Simulation summary

A neutral Ag vacancy (site 2 of 2) in Pd12Ag3Cu (P4/mmm) (32-atom cell, from the pure elements) was studied in DFT-r2SCAN, where its formation energy equals 1.50 eV.